DFT results

Calculations on the aqueous cleavage of the Si-C bond of Si(OH)3-CH2Si(OH)3 (a cluster model of SiC or SiCO) by water (3 further explicit waters, in pure water, associative path) with PBE0-D3(BJ)/SMD//B3LYP-D4 (remark: this method missed its lab check; the change with temperature is unreliable) yield a log10 of the per-bond transition state theory rate in s⁻¹ at 80 °C in pure H2O of -13.0 and a log10 of the per-bond transition state theory rate in s⁻¹ at 160 °C in pure H2O of -10.1.

Calculations on the aqueous cleavage of the Si-O bond of Si(OH)3-OGe(OH)3 (a cluster model of SiGe's oxide) by OH⁻ with N(CH3)4⁺ (explicit solvation by 3 extra waters, 1 molar etchant in preassociated form, associative channel) with PBE0-D3(BJ)/SMD//B3LYP-D4 (remark: this method missed its lab check; the change with temperature is unreliable) yield a log10 of the Eyring rate constant per bond (s⁻¹) at 80 °C and 1 M preassociated etchant of 5.6.

With r²SCAN-D4/SMD//B3LYP-D4, we obtain for Si–O bond breaking in Si(OH)₃-OTi(OH)₃ (a cluster representing titanium silicate) via H₃O⁺-assisted hydrolysis in water (3 additional explicit H₂O, etchant at 1 mol L⁻¹, associative reaction path) (remark: this method missed its lab check; the change with temperature is unreliable; the metal has fewer neighbors than in many solids, so may react far more easily than its film; the metal may hold too few waters; forms with a further bridge, which can be much lower, were left out) a log10 of the per-bond transition state theory rate in s⁻¹ at 80 °C in 1 M etchant of 4.0 and a log10 of the per-bond transition state theory rate in s⁻¹ at 160 °C in 1 M etchant of 3.6.

With ωB97M-V/C-PCM//B3LYP-D4, we obtain for Sc–N bond breaking in ScF₂(H₂O)-NHSc(OH)₂(H₂O) (ScN model cluster) by H₂O₂(aq) with its O–O bond retained (3 additional explicit waters, etchant concentration 1 mol/L, via initial coordination of the entering group to the metal) (remark: this method missed its lab check; the change with temperature is unreliable; the metal has fewer neighbors than in many solids, so may react far more easily than its film; the metal may hold too few waters; ωB97M-V's barriers on metals are below measured ones; forms with a further bridge, which can be much lower, were left out) a log10 of the per-bond transition state theory rate in s⁻¹ at 80 °C in 1 M etchant of 5.0.